Crystal & Space group & Case & Theory & V/N [Å^3/atom] \\
\hline
orthorhombic ordered Hg$_{0.25}$Mg$_{0.75}$Te & Amm2, no. 38 & - & DFT (LDA) & 33 \\
Ta2CSb & P63/mmc & - & optB88-vdW & 16 \\
KSr2AsO & P4/mmm & - & r2SCAN+rVV10 & 25 \\
orthorhombic ordered In$_{0.25}$Ga$_{0.75}$As & Pmm2, no. 25 & (010) biaxial strain, ε = +1% & PET-OMAD-S (machine-learned potential) & 24 \\
monoclinic Ni$_{4}$AgSb & C2/m, no. 12 & - & MACE-MPA-0 (machine-learned potential) & 13 \\
tetragonal Be$_{2}$AgGaSe$_{4}$ & I$\bar{4}$2m, no. 121 & - & DFT-r2SCAN & 21 \\
monoclinic Mg$_{2}$CdHgZnS$_{5}$ & Cm, no. 8 & - & PET-OMat-S (machine-learned potential) & 24 \\
GeSi5 & I-4m2 & -1.6% uniaxial strain along [001] & GFN1-xTB (tight binding) & 22 \\